Calculated properties

| formula | system | theory | remark | result |
|---|---|---|---|---|
| t-phase Hf0.5Zr0.5O2 (space group P42/nmc) | polar-phase (111) in-plane lattice, ε_∥ = 0%, this phase in its lowest-energy epitaxial orientation, single quasirandom Hf16Zr16O64 supercell | r2SCAN+rVV10 | - | effective coordination number of hafnium 6.6; average bond distance of Hf to its bonded neighbors 2.140 Å; effective coordination number of zirconium 6.6; average bond distance of Zr to its bonded neighbors 2.153 Å; effective coordination number of oxygen 3.3; average bond distance of O to its bonded neighbors 2.146 Å |
| tetragonal (P42/nmc) HfO2 | clamped to the polar phase's (001) plane at -1% biaxial strain, in its own lowest orientation | r2SCAN+rVV10 | - | effective coordination number of hafnium 6.7; average bond distance of Hf to its bonded neighbors 2.134 Å; effective coordination number of oxygen 3.3; average bond distance of O to its bonded neighbors 2.134 Å |
| baddeleyite-type (P21/c) HfO2 with 3.12% of O sites left empty and no charge compensation of the vacancies | epitaxially matched to polar-phase (001) at 0% in-plane biaxial strain, oriented to minimize its own energy, Hf32O62 cell | r2SCAN+rVV10 | - | effective coordination number of hafnium 6.5; average bond distance of Hf to its bonded neighbors 2.124 Å; effective coordination number of oxygen 3.4; average bond distance of O to its bonded neighbors 2.124 Å |
| layered Ruddlesden-Popper perovskite Sr3Hf2O7 | stress-free, space group Cmc21 | r2SCAN+rVV10 | not checked against measurements | Hf effective coordination number 6; maximum hafnium offset with respect to its site in the ideal structure 0.07 Å; maximum oxygen offset with respect to its site in the ideal structure 0.41 Å |
| o-Hf0.5Zr0.5O2 (Pca2₁, polar) with 1.56% of O sites vacant and uncompensated | (001) film, equibiaxial strain +2%, one SQS realization, cell contents Hf16Zr16O63 | r2SCAN+rVV10 | - | effective coordination number of hafnium 6.6; average bond distance of Hf to its bonded neighbors 2.144 Å; effective coordination number of zirconium 6.4; average bond distance of Zr to its bonded neighbors 2.156 Å; effective coordination number of oxygen 3.4; average bond distance of O to its bonded neighbors 2.150 Å |
| polar orthorhombic (Pca21) HfO2 with N on 3.12% of the anion sites and compensating vacancies on 1.56% of the O sites | (111) film at -2% biaxial strain, Hf32O61N2 cell | r2SCAN+rVV10 | - | effective coordination number of hafnium 6.7; average bond distance of Hf to its bonded neighbors 2.118 Å; effective coordination number of oxygen 3.4; average bond distance of O to its bonded neighbors 2.117 Å; effective coordination number of nitrogen 3.9; average bond distance of N to its bonded neighbors 2.111 Å |
| zinc blende Al0.67Sc0.33N with Mg on 2.08% of the cation sites and Hf on 2.08% of the cation sites | stress-free, one quasi-random Al30Sc16HfMgN48 cell | r2SCAN+rVV10 | - | effective coordination number of hafnium 4.0; average bond distance of Hf to its bonded neighbors 2.039 Å; effective coordination number of nitrogen 3.8; average bond distance of N to its bonded neighbors 1.956 Å |
| perovskite-phase SrTiO3 with Hf occupying 1 of the Ti sites in 4 formula units | coherent (110) epilayer on SrRuO3 substrate, SG P1 | r2SCAN+rVV10 | not checked against measurements; for one orientation of the dopants | Hf effective coordination number 6; maximum hafnium offset with respect to its site in the ideal structure 0.03 Å; average length of the bonds to titanium 1.947 Å; smallest nearest-neighbor distance around Ti 1.885 Å; Ti effective coordination number 5.8; maximum titanium offset with respect to its site in the ideal structure 0.10 Å |
| N-doped monoclinic Hf0.5Zr0.5O2 (P21/c) with N on 3.12% of anion sites and charge-compensating vacancies on 1.56% of O sites | zero stress, one Hf16Zr16O61N2 special quasirandom structure (SQS) | r2SCAN+rVV10 | - | effective coordination number of hafnium 6.6; average bond distance of Hf to its bonded neighbors 2.126 Å; effective coordination number of zirconium 6.7; average bond distance of Zr to its bonded neighbors 2.142 Å; effective coordination number of oxygen 3.4; average bond distance of O to its bonded neighbors 2.134 Å |
| SrHfO3 perovskite containing 1 strontium vacancy and 1 oxygen vacancy per 8 formula units | min-energy config. found, stress = 0, SG Pm | r2SCAN+rVV10 | not checked against measurements | Hf effective coordination number 5.7; maximum hafnium offset with respect to its site in the ideal structure 0.19 Å; maximum oxygen offset with respect to its site in the ideal structure 0.62 Å |
| Hf-substituted anatase TiO2 (1 Hf on Ti sites per 8 formula units) | P-42m film in (001) orientation, strained 0% along both in-plane directions | r2SCAN+rVV10 | not checked against measurements | Hf effective coordination number 5.9; maximum hafnium offset with respect to its site in the ideal structure 0.00 Å; maximum oxygen offset with respect to its site in the ideal structure 0.11 Å |
| non-polar orthorhombic (Pbcn) HfO2 with uncompensated vacancies on 4.69% of the O sites | Hf32O61 supercell, cell shape and volume relaxed to zero stress | r2SCAN+rVV10 | - | effective coordination number of hafnium 5.6; average bond distance of Hf to its bonded neighbors 2.078 Å; effective coordination number of oxygen 2.9; average bond distance of O to its bonded neighbors 2.079 Å |
| P42/nmc-phase Hf0.5Zr0.5O2 with 3.12% O-site vacancies left uncompensated | zero stress, one Hf16Zr16O62 special quasirandom structure (SQS) | r2SCAN+rVV10 | - | effective coordination number of hafnium 6.5; average bond distance of Hf to its bonded neighbors 2.136 Å; effective coordination number of zirconium 6.4; average bond distance of Zr to its bonded neighbors 2.158 Å; effective coordination number of oxygen 3.3; average bond distance of O to its bonded neighbors 2.146 Å |
| perovskite-type SrHfO3 in which tantalum replaces 1 of the hafnium atoms and nitrogen replaces 1 of the oxygen atoms in 8 formula units | energetically preferred among sampled configurations, mechanically free, P1 structure | r2SCAN+rVV10 | not checked against measurements | Hf effective coordination number 6; maximum hafnium offset with respect to its site in the ideal structure 0.02 Å; average length of the bonds to tantalum 2.010 Å; smallest nearest-neighbor distance around Ta 1.891 Å; Ta effective coordination number 5.7; maximum tantalum offset with respect to its site in the ideal structure 0.12 Å |
| SrHfO3 in its perovskite form | P21/m film in (001) orientation, strained -1% along both in-plane directions | r2SCAN+rVV10 | not checked against measurements | Hf effective coordination number 6; maximum hafnium offset with respect to its site in the ideal structure 0.00 Å; maximum oxygen offset with respect to its site in the ideal structure 0.44 Å |
| perovskite-phase SrTiO3 with Hf occupying 1 of the Ti sites in 4 formula units | P1 phase, (110) film, biaxial strain of 0% | r2SCAN+rVV10 | not checked against measurements; for one orientation of the dopants | Hf effective coordination number 6; maximum hafnium offset with respect to its site in the ideal structure 0.03 Å; average length of the bonds to titanium 1.949 Å; smallest nearest-neighbor distance around Ti 1.870 Å; Ti effective coordination number 5.8; maximum titanium offset with respect to its site in the ideal structure 0.12 Å |